First-principles data

Q: What does PET-MAD-S 1.6 (machine-learned potential) give for tetragonal ordered In0.75Ga0.25N [I-42m, tetragonal] (+1% biaxial strain in the (001) plane)?
A: The E_strained − E_unstrained is 1.391 meV per atom and the half-trace of the in-plane stress tensor (compression negative) is 1.524 GPa.

Task: estimate the GGA-PBEsol result for Li3AsSe3S [Cm] (on the lattice of Li3SbSe3S).
Answer: computed minimum direct band gap 1.398 eV

Q: What does RPA@r2SCAN give for BiScO2S [P4mm]?
A: The E_form is -2.19 eV per atom.

Task: estimate the HSE result for tetragonal ordered CdS0.75Se0.25 [I4/mmm, tetragonal] (-2% uniaxial strain along [100]).
Answer: computed E_gap 0.76 eV

Task: estimate the r²SCAN result for orthorhombic gallium vanadate [Cmcm, orthorhombic].
Answer: bulk modulus 112 GPa

Q: What does HSE give for hexagonal NaGeSb [P6_3mc, hexagonal] (+1% biaxial strain in the (0001) plane)?
A: The volume per atom is 28.4 Å³ per atom.

Q: What does HSE give for monoclinic ordered In0.25Al0.5Ga0.25As0.5Sb0.5 [Pm, monoclinic] (+0.75% biaxial strain in the (010) plane)?
A: The volume per atom is 27.6 Å³ per atom.

Q: What does RPA@r2SCAN give for rhombohedral Ca2OS [R-3m, rhombohedral]?
A: The E_form is -2.73 eV per atom.